{"formula": "Rh(211) with adsorbed AlCl₃", "xc": "optB88-vdW//rev-vdW-DF2", "remark": "the same calculation in rev-vdW-DF2 missed its lab check; some starts fell apart, so it may be short-lived", "E_ads (negative if bound) [eV]": -2.94, "formation energy relative to Al(s), HCl(g) and H₂(g) [eV]": -6.23}
{"formula": "dissociative electron capture by gaseous SnCl₃(NSi₂H₆) to give SnCl₂(NSi₂H₆) + Cl⁻", "xc": "PBE0-D3(BJ)//ωB97X-D3(BJ)", "remark": "not checked against measurements", "thermochemical threshold at 0 K [eV]": 0.05}
{"formula": "amorphous InGaZnO4 (cooled at 3 K/ps)", "case": "Ga atom (bonded to 5 O; 3.83 Å from the defect) at an O vacancy holding one H (charge +1; as H on metal; the missing O was bonded to 3 In; nearest metals In at 1.9 Å, In at 2.2 Å, In at 2.3 Å, Ga at 2.9 Å and Ga at 3.5 Å)", "xc": "r2SCAN meta-GGA", "remark": "not checked against measurements; a learned potential made the glass; without the cell's charged background, about 0.2 eV higher per unit of positive charge; with the core hole its sign may differ", "ΔEB(Ga 1s, initial state) with respect to the pristine-film Ga average [eV]": 0.11, "initial-state Ga 1s core-level shift (CLS) from the same atom's binding energy in the pristine structure [eV]": 0.06}
{"formula": "perovskite-phase CaTiO₃ with 1 aluminum substituted for titanium and 1 hydrogen interstitial for every 8 formula units", "case": "lowest-energy config. found, stress = 0, SG P1, pseudocubic a ≤ b ≤ c, single domain, 0 K, const. strain", "xc": "r2SCAN+rVV10 with PBEsol's Born charges and ε∞", "remark": "this method missed its lab check; the cell is polar, so this may be a frozen ferroelectric's response; r2SCAN+rVV10 overestimates undoped CaTiO3's permittivity", "b-axis relative permittivity between −1 and +1 MV/cm": 112, "ΔPb at 1 MV/cm (stiffer polarity) [μC/cm²]": 9.11, "stored energy density at 1 MV/cm along the b axis for the stiffer field polarity [J/cm³]": 3.89, "P_ind along b at 1 MV/cm (softer field polarity) [μC/cm²]": 10.57, "stored energy density at 1 MV/cm along the b axis for the softer field polarity [J/cm³]": 4.84}
{"formula": "polar orthorhombic HfO₂ (space group Pca2_1) with 3.12% of the cations replaced by Lu and 3.12% by Nb", "case": "stress-free, Hf₃₀LuNbO₆₄ SQS supercell, one configuration", "xc": "DFT-LDA", "remark": "not checked against measurements", "direction-averaged optical permittivity": 5.21}
{"formula": "rhombohedral Sb₂Te₃", "sg": "R3̄m", "case": "substitutional F impurity at the Te site, 3a site, CN = 6 (Sb), d_avg = 3.16 Å", "xc": "r2SCAN+rVV10", "Bader charge of the F atom in charge state +1 [e]": -0.80, "Bader charge of the F atom in charge state -1 [e]": -0.81}
{"formula": "isolated Pd⁰–Te⁰ atom pair", "case": "lowest state found, E(AB) − E(A) − E(B)", "xc": "scalar-relativistic r2SCAN", "remark": "not checked against measurements", "V(r = 0.8 Å) [eV]": 662.2, "V(r = 0.9 Å) [eV]": 416.5, "V(r = 1 Å) [eV]": 268.2, "V(r = 1.1 Å) [eV]": 172.8, "V(r = 1.2 Å) [eV]": 110.2, "V(r = 1.3 Å) [eV]": 69.76}
{"formula": "amorphous In-Ga-Zn oxide (In:Ga:Zn = 4:2:3)", "case": "In atom (bonded to 5 O; 3.81 Å from the defect) at an O vacancy holding one H (charge +1; as H on metal; the missing O was bonded to 3 In and 1 Zn; nearest metals In at 2.1 Å, In at 2.3 Å, Zn at 2.4 Å, In at 2.7 Å and Zn at 3.1 Å)", "xc": "LAK on r2SCAN geometries", "remark": "such values missed their lab check, which had only other elements; a learned potential made the glass", "¹¹⁵In quadrupolar coupling constant C_Q [MHz]": -174}
{"formula": "dissociation of adsorbed CH₃NH₂ to adsorbed CH₃ and NH₂ on Si-terminated HfSi(210) (lattice constants b < c < a)", "xc": "harmonic transition-state theory on rev-vdW-DF2", "remark": "this method missed its lab check on barriers", "base-10 logarithm of the forward reaction rate constant in s⁻¹ at 200 °C": -8.4, "base-10 logarithm of the forward reaction rate constant in s⁻¹ at 300 °C": -4.7, "base-10 logarithm of the forward reaction rate constant in s⁻¹ at 400 °C": -2.1, "log10 of the reverse rate constant in s⁻¹ at 300 °C, per site at unit coverages": -4.1, "log10 of the fraction of gas-phase collisions with the surface that lead to reaction at 300 °C": -8.8}
{"formula": "W(110) (clean surface)", "case": "reaction Si2Cl6 → Si(SiCl3)Cl2* + Cl* at a full inhibitor layer of (dimethylamino)trimethylsilane (bound by SiMe3(NMe2) → SiC5H14N* + ½ H2; 2.0 per nm²), 1.48 nm² surface unit cell, gas-phase pressure of 10 Pa", "xc": "transition-state theory on rev-vdW-DF2//r2SCAN+rVV10", "remark": "not checked against measurements; from a constrained structure, not a true saddle; other bonds change too; the inhibitors move aside, over an unknown barrier; the top may be a constrained point on the way into the layer; with estimated vibrations", "log10 of the site-normalized net reaction rate in s⁻¹ at 250 °C, with competing channels neglected": -7.7, "log10 of the site-normalized net reaction rate in s⁻¹ at 400 °C, with competing channels neglected": -6.2, "log10 of the site-normalized net reaction rate in s⁻¹ at 550 °C, with competing channels neglected": -5.2}
{"formula": "LuRu", "sg": "Pm3̄m", "xc": "RPBE + Boltzmann transport with electron-phonon scattering", "remark": "the same calculation in r2SCAN missed its lab check", "intrinsic (phonon-limited) resistivity ρ at 295 K [μΩ cm]": 9.66, "EMFP at 295 K (ρλ product / phonon-limited resistivity) [nm]": 7.13}
{"formula": "amorphous InGaZnO_x (In/Ga/Zn molar ratio 5/1/6)", "case": "30 In atoms, pristine, quenched model 3", "xc": "r2SCAN meta-GGA", "remark": "not checked against measurements; a learned potential made the glass", "SD over atoms of the In 1s chemical shift (initial state) [eV]": 0.24, "lowest initial-state In 1s BE shift relative to the site average [eV]": -0.62, "maximum initial-state In 1s binding-energy shift relative to the mean over these atoms [eV]": 0.46}
{"formula": "amorphous ternary oxide containing gallium and zinc in a mole ratio of 1 to 5", "case": "Ga atom (bonded to 4 O; 3.91 Å from the defect) at interstitial H (charge -1; as a hydroxyl; nearest metals Zn at 2.5 Å, Zn at 2.6 Å, Zn at 2.7 Å, Zn at 3.0 Å and Zn at 3.0 Å)", "xc": "r2SCAN meta-GGA", "remark": "such values missed their lab check; a learned potential made the glass; it may ionize in a larger cell; metals trap two of the electrons, and in HSE06 such forms are almost never as stable as charge +1", "⁷¹Ga QCC (C_Q) [MHz]": 10.4, "EFG asymmetry parameter η": 0.79}
{"formula": "AlN(0001) slab with three F adatoms per four first-layer Al atoms", "case": "surface Al atom (bonded to 3 N, and to Cl of the adsorbate; 1.8 Å below the adsorbate-free surface's top heavy atom) beside reacted SiCl4 (split into Cl3Si (on F) and Cl (on Al)), coverage 1.00 × 10¹⁴ cm⁻²", "xc": "HSE06 ΔSCF on r2SCAN+rVV10 geometries", "remark": "its lab check passed, but had no case like this; the slab has an unscreened polarization field; the slab's own field lowers the top's lines by roughly 0.55 eV against the substrate's; its calibration, in a metal, may not carry over; other products may be lower", "aluminum 2p3/2 ionisation energy referred to the adsorbate-free surface's vacuum level after calibration against a single measured line [eV]": 80.65}
{"formula": "electron-induced dipolar dissociation of gaseous MoCl₅(OH) into Cl⁻ and MoCl₄(OH)⁺", "xc": "B2GP-PLYP-D3(BJ)//ωB97X-D3(BJ)", "remark": "not checked against measurements", "thermochemical threshold at 0 K [eV]": 6.75}
{"formula": "gaseous Ir(NMe2)2", "case": "name: bis(dimethylamido)iridium", "xc": "ωB97M-V//ωB97X-D3(BJ)", "energy change of the anion on relaxation from the neutral geometry [eV]": 0.00}